Computed values

Within r2SCAN+U, monoclinic CaLa3Mn4O12 in Pm is found to have a calculated insulating-spin bandgap of 3.88 eV.